compound	case	method	remark	result
interstitial O near the interface of amorphous ZrO2 on amorphous Al2O3	1.2 Å into the amorphous Al2O3 from interface 2, bonded to 1 Al + 1 O + 1 Zr at charge 0, bonded to 2 Al + 1 Zr at charge -2	HSE06	one site in one model	net spin moment (charge state 0) 0.00 μB; length of the O atom's shortest bond, to O (charge state 0) 1.432 Å; intrinsic atomic orbital (IAO) charge of the O atom (charge state 0) -0.42 e
interstitial O near the a-HfO₂/a-InGa₃Zn₂O₈ interface	1.1 Å inward from interface 1 in amorphous InGa₃Zn₂O₈, bonded to 1 Hf + 1 O at q = +2 and to 1 Ga + 1 Hf + 1 In at q = -2	HSE06	one site in one model	net spin moment (charge state -1) 1 μB; length of the O atom's shortest bond, to Hf (charge state -1) 2.085 Å; intrinsic atomic orbital (IAO) charge of the O atom (charge state -1) -0.48 e; largest Hirshfeld spin of one atom, on O (charge state -1) 0.80 μB
interstitial F near the interface of SiO2 on Si(001) (model 2)	1.3 Å into the Si from interface 1, bonded to 2 Si at charge +1, bonded to 1 Si at charge -1	HSE06	one site in one model; the defect moves or rebonds away from this site	net spin moment (charge state 0) 1 μB; length of the F atom's shortest bond, to Si (charge state 0) 1.605 Å; intrinsic atomic orbital (IAO) charge of the F atom (charge state 0) -0.54 e; largest Hirshfeld spin of one atom, on Si (charge state 0) 0.54 μB
regular Ge–Si bond in the interfacial region of SiO₂ on Ge(001)	0.2 Å deep in the a-SiO₂ layer measured from interface 2, bonded to 2 Ge, 1 O and 1 Si	HSE06	one site in one model	net spin moment (charge state 0) 0.00 μB; shortest distance across the site, Ge-Si (charge state 0) 2.38 Å
oxygen vacancy with an added fluorine atom near the interface of amorphous Al₂O₃ deposited on β-Ga₂O₃(2̄01)	depth in a-Al₂O₃ = 1.0 Å, relative to interface 2	HSE06	one site in one model	net spin moment (charge state +1) 0.00 μB; length of the F atom's shortest bond, to Al (charge state +1) 1.831 Å; intrinsic atomic orbital (IAO) charge of the F atom (charge state +1) -0.50 e
oxygen-vacancy–nitrogen complex near the interface of m-HfO₂(001) grown on a-SiO₂	m-HfO₂ side of interface 1, defect-interface separation 0.7 Å	HSE06	one site in one model	net spin moment (charge state +3) 0.00 μB; length of the N atom's shortest bond, to O (charge state +3) 1.373 Å; intrinsic atomic orbital (IAO) charge of the N atom (charge state +3) -0.13 e
near-interfacial oxygen vacancy in the HfO₂/GaAs(110) system	distance into GaAs from interface 1 of 0.0 Å, interface 1 being the upper (110) face of GaAs against HfO₂, neighbours 1 Ga + 1 Hf	HSE06	one site in one model	net spin moment (charge state +1) 1 μB; shortest distance across the vacancy, Ga-Hf (charge state +1) 3.44 Å; largest Hirshfeld spin of one atom, on Ga (charge state +1) 0.32 μB
a Si dangling bond (backed by two Si and one O) with added OH near the interface of Al2O3 on Si(001)	0.6 Å into the Si from interface 1, the upper (001) face of Si against Al2O3	HSE06	one site in one model	net spin moment (charge state 0) 0.00 μB